| Formula | System | Theory | Remark | Average O-Ru bond length to the surface [Å] | Average Bader charge on each molecule's largest adsorbed fragment [e] | Δμ per cell vs. the uninhibited surface (positive for positive end outward) [e Å] |
|---|---|---|---|---|---|---|
| OH-terminated disordered RuO<sub>2</sub> layer on Ru(0001) at 3.8 OH/nm², modelling native ruthenium oxide | inhibitor layer of butylphosphonic acid (bound by BuPO3H2 + OH* → PC4H10O3* + H2O), 1.57 nm² surface unit cell, packing density 0.6 molecules/nm² | r2SCAN+rVV10 | one patch of a glass that a learned potential made; sensitive to the site | 2.03 | -0.45 | 0.24 |